Formula  Space group  Method  Remark  Total magnetic moment per atom [μB/atom]
Be3PdY  I4mm  PBEsol  -  0.00
IOCl  P21  r²SCAN+rVV10  -  0.00
GeMoN2S  P3m1  r2SCAN  -  0.00
SmBiAs2O8  I-4  r2SCAN  4f moments left out  0.00
Mg2NaKF6  R3  r2SCAN  -  0.00
TiO2  P-31m  r²SCAN+rVV10  -  0.00
Zn2BaLi3  P-3m1  r2SCAN  -  0.09
WSF4  I4mm  r²SCAN+D4  -  0.00